Computed values

## Hf3Ge2 (P4/mbm, #127), -3% (110) biaxial strain, out-of-plane dimension fixed
DFT-r2SCAN results
average nearest-neighbor distance: 2.641 Å
minimum first-shell distance around Ge: 2.528 Å
distance from Ge to its farthest first-shell neighbor: 2.792 Å

## Pb3Si5Ge8 (Pmm2, #25), at the lattice parameters of Sn3Si5Ge8
DFT-PBE results
average nearest-neighbor distance: 2.482 Å
⟨d⟩ from the Pb site to its 4 NNs: 2.670 Å

## Rb2BrI (P4/mmm, #123), at the lattice parameters of Cs2BrI
DFT-PBE results
average nearest-neighbor distance: 3.901 Å
⟨d⟩ from the Rb site to its 14 NNs: 4.187 Å

## Au2PdAg (F-43m, #216), at the lattice parameters of Au2NiAg
DFT-PBE results
average nearest-neighbor distance: 2.764 Å
⟨d⟩ from the Pd site to its 8 NNs: 2.764 Å

## Al4NbRu5 (P4/m, #83), strained +3% in shear between [110] and [001]
DFT-PBEsol results
average nearest-neighbor distance: 2.566 Å
minimum first-shell distance around Al: 2.554 Å
distance from Al to its farthest first-shell neighbor: 2.651 Å

## zinc germanium nitride (R3m, #160), at the lattice parameters of ZnSiN2
DFT-PBEsol results
average nearest-neighbor distance: 1.832 Å
average Ge-site bond length (first coordination sphere): 1.760 Å

## NbMoS4 (P-6m2, #187), at the lattice parameters of NbMoSe4
rVV10 results
average nearest-neighbor distance: 2.513 Å
⟨d⟩ from the S site to its 3 NNs: 2.513 Å

## Cr2SiO4 (Fddd), +3% uniaxial strain along [001], other dimensions held
DFT-PBE results
average nearest-neighbor distance: 1.765 Å
minimum first-shell distance around Si: 1.657 Å
distance from Si to its farthest first-shell neighbor: 1.657 Å

## SiGe5N8 (Cc), -2.4% biaxial strain in the (001) plane, other dimensions held
DFT-PBEsol results
average nearest-neighbor distance: 1.776 Å
minimum first-shell distance around Si: 1.708 Å
distance from Si to its farthest first-shell neighbor: 1.731 Å

## NbC (P-6m2), on the lattice of WC
DFT-PBEsol results
average nearest-neighbor distance: 2.191 Å
⟨d⟩ from the Nb site to its 6 NNs: 2.191 Å

## TaNb3As2P2 (Cm), +1% biaxial strain in the (001) plane, other dimensions held
DFT-PBEsol results
average nearest-neighbor distance: 2.551 Å
minimum first-shell distance around P: 2.517 Å
distance from P to its farthest first-shell neighbor: 2.556 Å

## CsRbHfF6 (P3m1, #156), uniaxial [11-20] strain of +3%, laterally clamped
DFT-PBE results
average nearest-neighbor distance: 2.255 Å
minimum first-shell distance around F: 2.017 Å
distance from F to its farthest first-shell neighbor: 2.025 Å

## ZrCoSi4 (Amm2, #38), at the lattice parameters of ZrPtSi4
DFT-PBEsol results
average nearest-neighbor distance: 2.518 Å
⟨d⟩ from the Co site to its 10 NNs: 2.580 Å

## Hf2SnS3Se3, nanosheet, +1.5% in-plane biaxial strain
DFT-r2SCAN results
average nearest-neighbor distance: 2.604 Å
thickness between the outermost atoms: 3.248 Å
minimum first-shell distance around Hf: 2.540 Å
distance from Hf to its farthest first-shell neighbor: 2.693 Å

## YAuO2 (P63/mmc), +3% biaxial strain in the (0001) plane, other dimensions held
DFT-PBE results
average nearest-neighbor distance: 2.125 Å
minimum first-shell distance around O: 2.052 Å
distance from O to its farthest first-shell neighbor: 2.343 Å

## Ti3VSi8 (Amm2, #38), -2.4% (001) biaxial strain, out-of-plane dimension fixed
DFT-r2SCAN results
average nearest-neighbor distance: 2.427 Å
minimum first-shell distance around Ti: 2.495 Å
distance from Ti to its farthest first-shell neighbor: 2.784 Å

## TeSe (P4/mmm, #123), uniaxial [110] strain of -2.25%, laterally clamped
DFT-PBEsol results
average nearest-neighbor distance: 2.897 Å
minimum first-shell distance around Te: 2.897 Å
distance from Te to its farthest first-shell neighbor: 2.982 Å

## Ba3TaTi2O9 (P4/mmm, #123), uniaxial [100] strain of -4.5%, laterally clamped
DFT-PBE results
average nearest-neighbor distance: 2.135 Å
minimum first-shell distance around O: 1.942 Å
distance from O to its farthest first-shell neighbor: 2.168 Å

## Ti2HfCN2 (I4mm, #107), +2.4% (001) biaxial strain, out-of-plane dimension fixed
DFT-PBEsol results
average nearest-neighbor distance: 2.118 Å
minimum first-shell distance around Hf: 2.222 Å
distance from Hf to its farthest first-shell neighbor: 2.237 Å

## Ga2TeSe (R3m), +2% biaxial strain in the (0001) plane, other dimensions held
PBE+D3(BJ) results
average nearest-neighbor distance: 2.530 Å
minimum first-shell distance around Te: 2.660 Å
distance from Te to its farthest first-shell neighbor: 2.660 Å

## IrCoNiSi6 (I4mm, #107), +3% (001) biaxial strain, out-of-plane dimension fixed
DFT-PBE results
average nearest-neighbor distance: 2.408 Å
minimum first-shell distance around Co: 2.369 Å
distance from Co to its farthest first-shell neighbor: 2.414 Å

## BaCaZr2O6 (Amm2, #38), at the lattice parameters of BaCaTi2O6
DFT-PBEsol results
average nearest-neighbor distance: 2.041 Å
⟨d⟩ from the Zr site to its 6 NNs: 1.975 Å

## Sr2CaGa3Ge3H3 (R3)
DFT-PBEsol results
remark: doubtful
average nearest-neighbor distance: 2.099 Å

## iron palladium (R-3m, #166), -3% (0001) biaxial strain, out-of-plane dimension fixed
DFT-PBEsol results
average nearest-neighbor distance: 2.599 Å
minimum first-shell distance around Pd: 2.599 Å
distance from Pd to its farthest first-shell neighbor: 2.620 Å